Compound & Symmetry & Case & Functional & Remark & Result \\
\hline
In1 Mg1 S4 Sc1 & Imma & - & r2SCAN & - & lattice constant a 7.534 Å; lattice constant b 7.568 Å; lattice constant c 10.73 Å; density 3.391 g/cm³; mean distance to the nearest neighbour 2.501 Å \\
Mg1 S2 & Pnnm & - & SCAN0 & - & computed band gap 4.06 eV \\
Cu1 Dy1 P2 & I$\bar{4}$m2 & - & r2SCAN & - & net moment 1.18 μB per atom \\
MgZnSi2As4 & Pc & - & PET-OMat-S (machine-learned potential) & - & lowest optical phonon at the zone centre (negative if imaginary) 55.40 cm⁻¹ \\
Br1 Cl2 H1 Rb4 & P2/m & +0.5% uniaxial deformation along [100] & GW (G0W0 from HSE06) & - & computed smallest direct gap 6.526 eV \\
Mg2InPN4 & Pmn21 & - & r2SCAN & - & mean electron mass 0.29 electron masses \\
Nb1 S2 Se2 Sn1 & P$\bar{3}$m1 & +2.4% biaxial (0001) strain at constant perpendicular cell length & HSE06+D3(BJ) & - & lowest optical phonon at the zone centre (negative if imaginary) 34.78 cm⁻¹ \\
Ga1 Ru1 Zr1 & Imma & - & PBEsol+DMFT & - & largest lasting moment of a d shell in the paramagnet 0.176 μB; largest instantaneous moment of a d shell 1.521 μB; mass enhancement of the quasiparticles 1.126 \\
Cs2 H2 Pd1 & I4/mmm & - & HSE06 & - & energy of formation -0.32 eV per atom \\
Ge1 Lu2 S2 Si1 & P$\bar{4}$m2 & - & vdW-DF-cx & - & density of states within about 0.4 eV of the Fermi level 0.297 states/eV per atom \\
Sn2GeSi9 & P3m1 & - & PET-MAD-S 1.6 (machine-learned potential) & without LO-TO splitting & top optical phonon 484 cm⁻¹ \\
Ba6 S2 Se1 Te3 & C2 & - & vdW-DF-cx & - & computed band gap 1.56 eV \\